[r2SCAN meta-GGA] ordered RuSn0.25Ge0.5Si0.25(102) surface (space group P1): γ_surf = 1.73 J m-2
[DFT (PBEsol)] MoSiTb(001) surface (space group Pmmn): work function Φ = 2.74 eV
[r2SCAN meta-GGA] BHgSc (space group R-3m) (remark: the magnetic order is undecided): maximum local magnetic moment = 0.05 μB, saturation magnetisation μ_0M_s = 0.03 T, absolute spin polarisation at the Fermi level = 1 %, FM stabilisation energy against the most favourable competing order = 0.0 meV per magnetic atom
[r2SCAN meta-GGA] S4Ta6Tl (space group Pmc21): bulk modulus B0 = 61 GPa
[r2SCAN+rVV10] CsAgZrS3 (space group Cmcm), (130) surface: valence band maximum below the vacuum level = 4.63 eV
[r2SCAN meta-GGA] Ba10(AsO4)6(O2) (space group P-3): formation energy per atom = -2.48 eV atom⁻¹
[r2SCAN meta-GGA] TaWTcC2N (space group Amm2), interstitial H: binding energy Eb of one inserted H atom = -0.86 eV, effective volume of one added hydrogen atom = 2.4 Å3, net spin moment change of the simulation cell after inserting one hydrogen atom = 0.00 μB
[the study of a defect (r2SCAN+rVV10, against HSE06's band edges, with one trapped carrier's self-interaction removed)] CuLi4Mg2Rb5S9TeZn3 (space group Imm2), P substitutional on S (P_S): mid-gap defect formation energy in the most favourable chemical-potential limit = 1.26 eV
[r2SCAN meta-GGA] Ag2HgS4Si (space group I-42m): cell volume per atom = 22.4 A^3/atom
[r2SCAN meta-GGA] NiPd2 (space group P-3m1): calculated band-gap energy = 0.00 eV
[r2SCAN meta-GGA] CaHfN6W2(100) surface (space group C2/c): γ_surf = 1.48 J m-2
[G₀W₀@r2SCAN (with r2SCAN's spin-orbit coupling added)] Al6Ga5Li11Mg2O24 (space group C2/m): calculated min. direct gap (G0W0, incl. SOC) = 8.07 eV
[r2SCAN meta-GGA] Au2Ge5 (space group Pmma): formation energy per atom = 0.07 eV atom⁻¹
[HSE06 hybrid DFT] AsO4Sb (space group P21/c): calculated smallest valence-to-conduction band separation at the same k-point = 4.60 eV, density = 5.02 g/cc
[HSE06 hybrid DFT] LaOSe (space group Cmce): magnetic moment per atom = 0.00 μB/atom
[r2SCAN meta-GGA] O4TaTi (space group I41md): bulk modulus B0 = 226 GPa
[r2SCAN meta-GGA] Ba4Ta7O15 (space group P4/mmm): density = 9.76 g/cc, energy relative to competing phases = 29 meV atom⁻¹, cohesive energy of the solid = 7.04 eV atom⁻¹, DOS at the Fermi level = 0.17 per eV per atom
[r2SCAN meta-GGA] calcium metatantalate (CaTa2O6) (space group Pmc21): magnetic moment per atom = 0.00 μB/atom
[r2SCAN+rVV10] La11Ni8Sb11 (space group C2): shear modulus = 45 GPa, E = 113 GPa
[r2SCAN+D4] Cl4SSc4Se3 (space group P2/c): magnetic moment per atom = 0.00 μB/atom
[r2SCAN meta-GGA] CoI2SiY2 (space group R3m) (remark: the magnetic order is undecided): maximum local magnetic moment = 0.67 μB, saturation magnetisation μ_0M_s = 0.04 T, absolute spin polarisation at the Fermi level = 54 %, FM stabilisation energy against the most favourable competing order = 0.0 meV per magnetic atom
[r2SCAN+rVV10] AsInMg2Te2 (space group P63mc): density = 4.34 g/cc, energy relative to competing phases = 30 meV atom⁻¹, cohesive energy of the solid = 3.17 eV atom⁻¹
[r2SCAN meta-GGA] barium aluminum niobate (Ba2AlNbO6) (space group Pmc21): magnetic moment per atom = 0.00 μB/atom
[r2SCAN+D4] Br4Nb3Te2(100) surface (space group P-1): γ_surf = 0.19 J m-2